Calculated properties

crystal	symmetry	system	functional	remark	result
adsorbate-free AlN(10-10)	-	etch step HBr(g) → Br (on 1 Al) + H (on 1 N) (HBr splitting its H-Br bond, starting over Al and N), 0.93 nm² surface cell	r2SCAN+rVV10	charges from the smooth valence density	sum of the Bader charges of the atoms from the gas phase (products adsorbed) -0.39 e
pristine β-Ga<sub>2</sub>O<sub>3</sub>(010)	-	surface Ga atom (bonded to 3 O, and to N of the adsorbate; 0.1 Å below the adsorbate-free surface's top heavy atom) beside the adsorbed product of the step SiMe3(NMe2) → SiMe3* + NMe2*, at a coverage of 0.73/nm²	PBEsol ΔSCF on r2SCAN+rVV10 geometries	its lab check passed, but had no case like this; the surface is metastable, as it has a lower form; the product may have lower forms	ΔBE(Ga 2p3/2) vs. the substrate peak -0.20 eV
bare Pt(111) surface	-	reaction Mo(C6H6)2 → C12H11Mo* + H* (by C-H scission), 1.07 nm² supercell	RPBE//r2SCAN+rVV10	not checked against measurements; its electronic state is in doubt	E(adsorbed products) − E(separated reactants), with the surface annealed 0.40 eV
indium metal	I4/mmm, no. 139	cleavage along the (110) plane, body-centred tetragonal structure	DFT-r2SCAN	this method missed its lab check; in r2SCAN the structure is unstable, or nearly so, even before it's strained; leaves out plastic flow and lattice trapping	Griffith fracture toughness K_Ic (min. over crack front orientations) 0.116 MPa m^0.5; Griffith K_Ic for the toughest crack-front direction 0.173 MPa m^0.5
methylated amorphous SiO2 (a model of SiOCH), with 2.8 Si-CH3 and 1.4 OH per nm², carrying the product of O-H* + RuCp2 → O-Ru(C5H5)* + CpH	-	H2 adsorbed, 10 Pa gas pressure, 1.45 nm² cell	transition-state theory on HSE06-D3(BJ)//r2SCAN+rVV10	not checked against measurements; one patch of a glass that a learned potential made; the slab may have a lower form	lg θ<sub>eq</sub> for molecular adsorption at 250 °C, with no reactions considered -6.2
SF<sub>4</sub> adsorbed at the hydroxylated (001) surface of anatase TiO<sub>2</sub>, with a terminal OH density of 4.7 nm⁻²	-	undissociated, 0.78 molecules/nm²	r2SCAN+rVV10	the real surface's reconstruction is left out; at best metastable, as a reacted form is lower in r2SCAN+rVV10	surface deformation energy 0.11 eV; adsorbate deformation energy 0.09 eV; adsorbate-slab interaction energy, excluding deformation energies -0.76 eV; dispersion component of the adsorption energy from the nonlocal correlation functional -0.17 eV; change in zero-point energy upon adsorption 0.01 eV; harmonic wavenumber of the highest-frequency adsorbate mode 845 cm^-1
gas-phase reaction HfCl4 + H2S → HfCl3(SH) + HCl	-	-	transition-state theory on r2SCAN-D4//PBE0-D3(BJ)	not checked against measurements; the saddle lies below the separated products; the barrier from the reactants' complex may be much higher	log10(k<sub>obs</sub>/s⁻¹) under pseudo-first-order conditions, 100 Pa co-reactant, 200 °C -2.9; log10(k<sub>obs</sub>/s⁻¹) under pseudo-first-order conditions, 100 Pa co-reactant, 300 °C -1.8; log10(k<sub>obs</sub>/s⁻¹) under pseudo-first-order conditions, 100 Pa co-reactant, 400 °C -1.0
Sr-doped rock-salt MgO (1 Sr replacing Mg in 16 formula units)	-	no external stress	DFT-PBEsol	not checked against measurements	energy relative to 0.937 rock-salt MgO + 0.063 rock-salt SrO 138.9 meV per formula unit
single gas-phase pair of neutral Na and Cr atoms	-	best candidate found for the electronic ground state	scalar-relativistic r2SCAN	-	E<sub>HOMO</sub> at R = 0.45 Å -4.22 eV; E<sub>HOMO</sub> at R = 0.5 Å -4.54 eV; E<sub>HOMO</sub> at R = 0.6 Å -4.68 eV; E<sub>HOMO</sub> at R = 0.7 Å -4.56 eV; E<sub>HOMO</sub> at R = 0.8 Å -4.29 eV; E<sub>HOMO</sub> at R = 0.9 Å -4.24 eV
excess fluorine atom in a-Ti<sub>37</sub>Al<sub>27</sub>C<sub>36</sub>	-	single supercell, lowest-energy position, d(Al) = 1.77, 1.81, 2.56 Å	DFT-r2SCAN	a learned potential made the glass	lowest of the three F vibrational frequencies with host atoms fixed 197 cm^-1; intermediate of the three vibrational eigenfrequencies of the F atom in a static host 338 cm^-1; highest of the three F vibrational frequencies with host atoms fixed 516 cm^-1
Dy-doped m-HfO<sub>2</sub> (P21/c), 6.25 cat% Dy, with 1.56% compensating O vacancies	-	0 GPa, Hf<sub>30</sub>Dy<sub>2</sub>O<sub>63</sub> quasirandom supercell, single configuration	DFT-r2SCAN	not checked against measurements	total energy difference with respect to the polar Pca2_1 polymorph -51.3 meV per formula unit
the gas-phase dissociation WHCl3⁻ → WCl3⁻ + H	-	-	ωB97M-V//ωB97X-D3(BJ)	not checked against measurements	ΔE<sub>diss</sub>(0 K) 2.91 eV